| crystal | symmetry | case | theory | remark | εs | experiment |
|---|---|---|---|---|---|---|
| MgB2GeN4 | I-42m | - | PBEsol | - | 11.2 | - |
| La4Ti3O12 | R-3 | +2.4% isotropic strain within the (11-20) plane | r2SCAN | - | 92.9 | - |
| Sn3PbO6 | R3 | - | r2SCAN | - | 9.4 | - |
| Ba2SiSe5 | Cm | - | r2SCAN | - | 13.7 | - |
| monoclinic AgCNS | - | - | PBEsol | - | 13.1 | - |
| K2Li2TiSe4 | C222 | [100], [001] shear strain component = +2.25% | r2SCAN | - | 10.7 | - |
| Cs2KRbAgAuP2 | P1 | - | r2SCAN | doubtful | 11.6 | - |
| In2SiGeO6 | P31m | - | r2SCAN+D3(BJ)-ATM | - | 8.0 | - |
| BaB2SnO6 | R-3 | -1% isotropic strain within the (0001) plane | r2SCAN | - | 9.9 | unstrained BaB2SnO6 (dolomite type, R-3): static permittivity = 8.5 (ceramic, at 1 MHz) |
| Sc2SeS2 | Pm | - | r2SCAN+D3(BJ)-ATM | - | 16.2 | - |
| Ba3SrPb2S8 | C2 | - | r2SCAN | - | 11.7 | - |
| Na2AcYS4 | P2/m | - | r2SCAN+D3(BJ) | - | 13.4 | - |
| NaZn2GaO4 | I-42m | +2% biaxial strain in the (110) plane | r2SCAN | - | 7.6 | - |
| chalcopyrite-type zinc germanium phosphide | - | +1% isotropic strain within the (110) plane | PBEsol | doubtful | 14.1 | unstrained ZnGeP2 (chalcopyrite, I-42d): static permittivity = 11.48 |
| CsSrCO3F | P-6m2 | - | PBEsol | - | 7.2 | - |
| LiHg2BSe4 | I-4 | +1.5% isotropic strain within the (001) plane | PBEsol | doubtful | 18.0 | - |